- molybdenum nitride (Mo2N) [R-3m]: rev-vdW-DF2 density of states within about 0.2 eV of the Fermi energy 0.581 states/eV per atom, ⟨vF⟩ 4.023 10⁵ m/s
- WReS3Se, 2D sheet: LDA density of states within about 0.2 eV of the Fermi energy 0.541 states/eV per atom
- silver zinc gallium arsenide (AgZnGaAs2) [P2/m]: r²SCAN density of states within about 0.2 eV of the Fermi energy 0.323 states/eV per atom
- vanadium tin selenide (VSnSe4), 2D sheet, uniaxial strain of -1% in the sheet plane, transverse to the shortest primitive vector: WC density of states within about 0.2 eV of the Fermi energy 0.471 states/eV per atom
- HfTaCSi [R3m]: LAK density of states within about 0.2 eV of the Fermi energy 0.587 states/eV per atom, ⟨vF⟩ 4.453 10⁵ m/s
- platinum bismuth antimonide (Pt6BiSb) [I4mm]: LDA (remark: doubtful) density of states within about 0.2 eV of the Fermi energy 0.269 states/eV per atom
- gallium arsenide (GaAs) [P6_3/mmc]: PBEsol density of states within about 0.2 eV of the Fermi energy 0.423 states/eV per atom, E − EWZ 274.1 meV atom⁻¹
- NiAs-type SnCu, -4.5% [0001] uniaxial strain, lateral dimensions fixed: PBEsol density of states within about 0.2 eV of the Fermi energy 0.303 states/eV per atom, ⟨vF⟩ 11.91 10⁵ m/s, uniaxial stress (tension positive) -9.661 GPa
- NbWMo2 [Cmm2], +1.5% uniaxial strain along [100]: r²SCAN density of states within about 0.2 eV of the Fermi energy 0.456 states/eV per atom, ⟨vF⟩ 7.094 10⁵ m/s
- tantalum nitride (Ta2N) [P-3m1]: PBE density of states within about 0.2 eV of the Fermi energy 0.388 states/eV per atom, ⟨vF⟩ 6.488 10⁵ m/s
- Pd, under an applied pressure of 5 GPa: PBEsol density of states within about 0.2 eV of the Fermi energy 2.082 states/eV per atom, ⟨vF⟩ 3.050 10⁵ m/s, Tm 2045 K; vs experiment: Pd (Fm-3m) at ambient pressure: melting point 1554 °C (freezing point)
- ZrCl3 [P63/mcm]: r²SCAN (remark: doubtful: the k-points may have missed a band edge, or a crossing of bands) density of states within about 0.2 eV of the Fermi energy 0.063 states/eV per atom
- CaGa2Si2 [P4mm]: PBEsol (remark: doubtful: the k-mesh, or the interpolation on it, may be too coarse) density of states within about 0.2 eV of the Fermi energy 0.145 states/eV per atom
- RePt2Ni [P4/mmm]: PBE density of states within about 0.2 eV of the Fermi energy 1.478 states/eV per atom
- tantalum silicide (Ta3Si5) [P4/mmm], under an applied pressure of 5 GPa: PBEsol density of states within about 0.2 eV of the Fermi energy 0.763 states/eV per atom
- Re-Mn-Pt compound Re3Mn3Pt2 [Amm2]: WC (remark: doubtful) density of states within about 0.2 eV of the Fermi energy 0.457 states/eV per atom
- TiReS2Se2, 2D sheet: LDA density of states within about 0.2 eV of the Fermi energy 0.341 states/eV per atom
- magnesium copper oxide (MgCuO2) [P3m1]: PBE+U density of states within about 0.2 eV of the Fermi energy 0.184 states/eV per atom, electron spin polarization in an energy window around EF -86.90 %, maximum local spin moment 0.801 μB
- B2 LuIr [Pm-3m]: WC (remark: doubtful) density of states within about 0.2 eV of the Fermi energy 0.204 states/eV per atom, ⟨vF⟩ 2.283 10⁵ m/s
- scandium nitride (ScN) [Fm-3m], -2% axial strain in the [111] direction: PBE density of states within about 0.2 eV of the Fermi energy 0.028 states/eV per atom
- zirconium nitride (Zr3N) [P6_322]: RPBE density of states within about 0.2 eV of the Fermi energy 0.656 states/eV per atom
- Pd5SiSn [R3m], under an applied pressure of 8 GPa: PBEsol density of states within about 0.2 eV of the Fermi energy 0.354 states/eV per atom
- CoAgAl [P3m1], +2.4% biaxial strain in the (0001) plane: PBE density of states within about 0.2 eV of the Fermi energy 0.742 states/eV per atom, ⟨vF⟩ 3.199 10⁵ m/s, electron spin polarization in an energy window around EF -44.25 %, maximum local spin moment 1.106 μB, strain energy per atom 10.19 meV atom⁻¹, average of the two in-plane principal stresses (tension taken as positive) 4.785 GPa
- Ir-Fe compound IrFe3 [Cmmm], under an applied pressure of 4 GPa: r²SCAN density of states within about 0.2 eV of the Fermi energy 0.536 states/eV per atom, ⟨vF⟩ 4.560 10⁵ m/s, electron spin polarization in an energy window around EF -40.38 %, maximum local spin moment 2.958 μB
- Ba-Ca-Mn-Bi compound BaCaMn2Bi4 [P4mm]: PBE (remark: not the ground state; doubtful) density of states within about 0.2 eV of the Fermi energy 0.604 states/eV per atom
- BeZrCTe [R3m]: rev-vdW-DF2 density of states within about 0.2 eV of the Fermi energy 0.708 states/eV per atom, ⟨vF⟩ 3.717 10⁵ m/s
- Al2PBi [R3m]: AM05 density of states within about 0.2 eV of the Fermi energy 0.050 states/eV per atom
- lutetium tantalum selenide (LuTaSe4) [P-4m2]: rSCAN (remark: doubtful) density of states within about 0.2 eV of the Fermi energy 0.086 states/eV per atom
- AlCoPtNi [Pmmm], -1% uniaxial strain along [001]: LDA density of states within about 0.2 eV of the Fermi energy 1.099 states/eV per atom, ⟨vF⟩ 2.386 10⁵ m/s, electron spin polarization in an energy window around EF -42.41 %, maximum local spin moment 1.075 μB
- Pb2Cd2SeTe3 [Pmmm]: r²SCAN+rVV10 (remark: doubtful) density of states within about 0.2 eV of the Fermi energy 0.160 states/eV per atom
- Co3Pd [P-6m2]: vdW-DF2 density of states within about 0.2 eV of the Fermi energy 0.969 states/eV per atom, ⟨vF⟩ 2.982 10⁵ m/s, electron spin polarization in an energy window around EF -70.54 %, maximum local spin moment 1.712 μB
- Hf3CN2 [P-3m1], (0001) biaxial strain, ε = -1.6%: PBE density of states within about 0.2 eV of the Fermi energy 0.266 states/eV per atom, strain energy per atom 10.82 meV atom⁻¹, average of the two in-plane principal stresses (tension taken as positive) -8.739 GPa